Compound  Symmetry  Case  Theory  Remark  Result
SiHCl2 adsorbed on the Si-terminated NbSi2(10-12) surface pre-covered by 9.1 Cl nm⁻²  -  A = 1.53 nm²  RPBE//rev-vdW-DF2  the same calculation in rev-vdW-DF2 missed its lab check on clean surfaces; the surface itself rearranges; the layer rearranges into a higher form than its reference, and a lower one may exist; the layer has a lower arrangement that the search missed; the search may have missed a lower arrangement of the layer; may include a further rebuilding of the surface  formation energy (against HCl(g), SiH4(g) and H2(g)) -0.48 eV
wurtzite ZnO  P63mc  Au on Zn's site, net spin 1 μB at charge +2 and 0 μB at charge +1  DD-r2SCAN  such values missed their lab check  relaxation energy (charge +2, from the geometry of charge +1) 0.64 eV; Huang Rhys factor (charge +2, from the geometry of charge +1) 19; effective phonon energy (charge +2, along the +2/+1 configuration coordinate) 26 meV; relaxation energy (charge +1, from the geometry of charge +2) 0.72 eV; Huang Rhys factor (charge +1, from the geometry of charge +2) 20; effective phonon energy (charge +1, along the +2/+1 configuration coordinate) 31 meV
atomic F on the Si/Ti-terminated C54-TiSi2(131) surface  -  axes a < b < c, the most weakly bound atom of an adsorbed layer of 9.5 F atoms/nm² (7 per cell), with the others left on the surface, most stable site  rev-vdW-DF2  metastable, as a structure with a displaced host atom lies lower  vibrational frequency of F in the fixed host (lowest of three modes) 116 cm⁻¹; vibrational frequency of F in the fixed host (middle of three modes) 187 cm⁻¹; vibrational frequency of F in the fixed host (highest of three modes) 611 cm⁻¹
gas-phase ligand exchange MoHCp(CO)3 + Al(CH3)3 → MoH(CH3)(CO)3 + Al(CH3)2Cp  -  -  PW6B95-D3(BJ)//ωB97X-D3(BJ)  not checked against measurements  reaction enthalpy at 298 K 246.4 kJ/mol
ZrO2 (polar orthorhombic, No. 29) doped with Y on 3.12% of cation sites and H on 1.56% of anion sites  -  fully relaxed (zero stress), one Zr31YO63H SQS realization, single ferroelectric domain, Voigt axes 1 ∥ long lattice vector and 3 ∥ P counted from fluorite  r2SCAN  not checked against measurements  piezoelectric constant d33 -1.8 pm/V; piezoelectric constant d31 -3.5 pm/V; piezoelectric constant d32 -3.0 pm/V; piezoelectric constant d15 -3.5 pm/V; piezoelectric constant d24 8.4 pm/V; piezoelectric constant d33,f of a clamped film (along c) -3.78 pm/V
pristine iridium (111) substrate  -  C atom (bonded to 3 H and B, and to Ir of the surface; one of 3 alike) of intact adsorbed BMe3, surface coverage 0.98 nm⁻²  r2SCAN ΔSCF on r2SCAN+rVV10 geometries  its lab check passed, but had no case like this; at best metastable, as a reacted form is lower  core-level C 1s binding energy (from the Fermi level, calibrated to one measured line) 283.64 eV
hydroxylated m-HfO2(-111) surface (OH coverage: 2.3 nm⁻² terminal, 2.3 nm⁻² bridging)  -  band of the antisymmetric Si-Cl stretch of Cl bonded to Si (2 modes per cell) at the reacting site after the step O-H* + Si2Cl6 → O-Si(SiCl3)Cl2* + HCl (SiCl3 = trichlorosilyl), simulation cell of 1.3 nm²  rev-vdW-DF2  not checked against measurements; the product may have lower forms  infrared intensity (per cell, field normal to the surface) 39 km/mol
hydroxylated α-Al2O3(0001) (15.3 bridging OH/nm²)  -  band of the Al-O stretch of OH bonded to two Al and Hf (mixed with the Hf-O stretch of OH bonded to Hf; one mode per cell) at the reacting site after the step O-HfCl3* + H2O → O-HfCl2(OH)* + HCl (earlier: HfCl4 binds at O-H and loses Cl as HCl), simulation cell of 1.4 nm²  r2SCAN+rVV10  such values missed their lab check in r2SCAN+rVV10; the product may have lower forms; less sure, as it couples to atoms that were held  harmonic wavenumber 649 cm-1
Al2Lu  Fd-3m  interstitial N next to a vacancy of Lu  LAK + defect scattering theory  not checked against measurements  residual resistivity in the dilute limit 45.5 μΩ cm per at.%
reaction Si2Cl6* → 2 SiCl3* on Si-terminated tetragonal MoSi2(112) precovered with 9.7 O per nm²  -  A = 1.24 nm²  harmonic transition-state theory on r2SCAN+rVV10//rev-vdW-DF2  the same calculation in rev-vdW-DF2 missed its lab check on clean surfaces' barriers; the surface itself rearranges; the layer rearranges into a lower form than its reference; counts from the reactant's rearranged layer; the top may be too high, as its layer is in a higher form than the reactant's; the search may have missed a lower arrangement of the layer; may include a further rebuilding of the surface; a lower path may have been missed; only an estimate, as no saddle converged; may be too fast, as any rise to the separated fragments isn't counted  log10 of the forward rate constant in s⁻¹ (200 °C) -14.3; log10 of the forward rate constant in s⁻¹ (300 °C) -9.7; log10 of the forward rate constant in s⁻¹ (400 °C) -6.4
ordered GeSe0.75S0.25  #2  substitutional Sb on the Ge site, ordered alloy, Wyckoff 2i, site coordination 1 S + 2 Se, d_avg = 2.53 Å  DD-RSH-CAM  this method missed its lab check  highest stable charge 1 e; lowest stable charge -1 e
ordered Mg0.75Cd0.25Te  #215  substitutional Gd on the Cd site, alloy with an ordered atomic arrangement  DD-RSH-CAM  a lower state may be missing; a charge may not be stable; this method missed its lab check on levels  emission width at 300 K (hole capture at charge 0) 0.48 eV
β-PbF2(111)  -  reaction PbH* + F* + H2(g) → PbH2* + HF(g) at a top Pb atom (originally bonded to 7 F), 1.35 nm² cell  ωB97M-V//r2SCAN+rVV10  not checked against measurements; a state may be metastable; may include a rearrangement of the surface  reaction energy of the ligand's uptake 1.51 eV
aluminium nitride  -  complex of a N-site vacancy and substitutional Y on the Al site, ground-state structure at each charge state q  DD-r2SCAN  not checked against measurements  lowest principal value of the elastic dipole (positive if it expands the crystal) (charge +1, Fermi level at the valence band top) 9.0 eV; middle principal value of the elastic dipole (positive if it expands the crystal) (charge +1, Fermi level at the valence band top) 12.3 eV; highest principal value of the elastic dipole (positive if it expands the crystal) (charge +1, Fermi level at the valence band top) 16.4 eV
sublimation Ga2(C5H12N3)2(NMe2)4(s) → Ga2(C5H12N3)2(NMe2)4(g) (C5H12N3 has SMILES CN(C)C(=[N-])N(C)C)  -  hypothetical molecular crystal isostructural with the Al analogue, space group P-1, 2 f.u. per primitive cell, ordered approximation to a disordered crystal  rev-vdW-DF2  this method missed its lab check on differences between like compounds; this functional's sublimation energies depend on the pseudopotentials  static sublimation energy (no vibrations) 152.8 kJ/mol; sublimation enthalpy at 298 K (estimated as the static energy minus 2RT) 147.9 kJ/mol; energy to separate the crystal into unrelaxed molecules 160.3 kJ/mol; energy change of a free molecule on relaxing from its shape in the crystal -7.5 kJ/mol
dissociation of adsorbed N2H4 into adsorbed NH2NH and H on O-precovered Ru(10-15) (8.9 O atoms per nm²)  -  A = 1.35 nm²  harmonic transition-state theory on RPBE//rev-vdW-DF2  the layer rearranges into a higher form than its reference, and a lower one may exist; the search may have missed a lower arrangement of the layer  log10 of the forward rate constant in s⁻¹ (200 °C) -0.1; log10 of the forward rate constant in s⁻¹ (300 °C) 2.2; log10 of the forward rate constant in s⁻¹ (400 °C) 3.9; log10 of the backward rate constant in s⁻¹ (300 °C, per site at unit coverages) 7.1